With r²SCAN, we obtain for Pt_Ru at the unstable stacking fault along the 1/3[1-100] slip path on (0001) in Ru in P6_3/mmc, No. 194 (remark: not checked against measurements; the reference site may not be converged) an E_seg at the site nearest the fault plane, negative for binding of -0.356 eV and a change in fault energy per 1% of sites, estimated for a dilute random solid solution of -14.5 mJ/m².
Calculations on arsenic at a substitutional silicon site at the extrinsic stacking fault on the (111) plane in SiC in F-43m, No. 216 (charge state +1) with PBEsol on r²SCAN geometries (remark: not checked against measurements) yield a dopant segregation energy at the site closest to the fault plane, taken from the side of the polar fault with the lower dopant energy, negative values meaning segregation is favored of 0.166 eV and a minimum segregation energy over sites near the planar fault, for the side of the polar fault on which the defect has the lower energy, negative if bound to the fault of 0.036 eV.
With r²SCAN, we obtain for Ge replacing N at the I2 fault, (0001) plane, in AlN in P6_3mc, No. 186 (charge state -1) (remark: not checked against measurements) a dopant segregation energy at the site closest to the fault plane, taken from the side of the polar fault with the lower dopant energy, negative values meaning segregation is favored of -0.011 eV and a minimum segregation energy over sites near the planar fault, for the side of the polar fault on which the defect has the lower energy, negative if bound to the fault of -0.178 eV.
With PBEsol on rescaled r²SCAN geometries (VASP), we obtain for interstitial H at the intrinsic stacking fault on (111) in InP in F-43m (charge +1) (remark: not checked against measurements; uncertain by about 0.005 eV from the potential step across the fault) a minimum segregation energy over sites in the planar fault, for the side of the polar fault on which the defect has the lower energy, negative if bound to the fault of -0.044 eV.
Calculations on Y_Ir at the unstable stacking fault along the 1/6[11-2] slip path on (111) in Ir in Fm-3m, No. 225 with RPBE on r²SCAN geometries (remark: not checked against measurements) yield an E_seg at the site nearest the fault plane, negative for binding of -0.437 eV.
Calculations on B on Al's site at the intrinsic stacking fault on (111) in AlP in F-43m (charge 0) with r²SCAN (VASP) (remark: not checked against measurements) yield an E_seg at the site nearest the fault plane, negative for binding of 0.033 eV and a ΔE_seg (most favorable site near the fault, negative = segregation favored) of -0.012 eV.
With HSE06 on r²SCAN geometries (VASP), we obtain for interstitial Cu at the I3 (T2) stacking fault on (0001) in Ge in P6_3/mmc, No. 194 (charge state +1) (remark: not checked against measurements; the reference site may not be converged) a segregation energy E_seg for the most favourable site at or adjacent to the fault (negative for binding) of 0.044 eV.
Calculations on C in place of one Co atom 3.0 Å below the Co/Si-terminated CoSi(100) surface (C relaxes off the site) with BEEF-vdW on rescaled rev-vdW-DF2 geometries (remark: the same calculation in rev-vdW-DF2 missed its lab check on pure metals; metastable, as the impurity lies lower away from the site; reference state: run without spin, though it may be magnetic) yield a segregation energy E_seg with respect to the same type of site at a depth of 4.3 Å (negative if this site is favoured) of -0.95 eV.
With rev-vdW-DF2, we obtain for substitutional W on one Si site 1.5 Å below the Si-terminated IrSi(011) surface (lattice parameters b < a < c) (remark: this method missed its lab check on pure metals; a whole plane shifted sideways, so it may depend on the slab's size; reference state: a whole plane shifted sideways, so it may depend on the slab's size) a segregation energy E_seg with respect to the same type of site at a depth of 4.5 Å (negative if this site is favoured) of -0.04 eV.
With HSE06 on r²SCAN geometries, we obtain for Na on an interstitial site at the deformation-type I2 stacking fault on (0001) in CdS in P6_3mc, No. 186 (charge state +1) (remark: not checked against measurements) a minimum segregation energy over sites in the planar fault, for the side of the polar fault on which the defect has the lower energy, negative if bound to the fault of 0.305 eV and a minimum segregation energy over sites near the planar fault, for the side of the polar fault on which the defect has the lower energy, negative if bound to the fault of 0.004 eV.
Calculations on Ga_Zn at the (111) intrinsic stacking fault in ZnTe in F-43m, No. 216 (charge state +1) with HSE06 on r²SCAN geometries (remark: not checked against measurements) yield a dopant segregation energy at the site closest to the fault plane, taken from the side of the polar fault with the lower dopant energy, negative values meaning segregation is favored of 0.007 eV and a minimum segregation energy over sites near the planar fault, for the side of the polar fault on which the defect has the lower energy, negative if bound to the fault of 0.005 eV.
Calculations on Ta substituting for Ru at the (112) antiphase boundary in RuAl in Pm-3m, No. 221 (R = 1/2[11-1], after in-plane sliding away from the ideal structure) with PBEsol on r²SCAN geometries (remark: not checked against measurements) yield an E_seg at the site nearest the fault plane, negative for binding of -1.012 eV.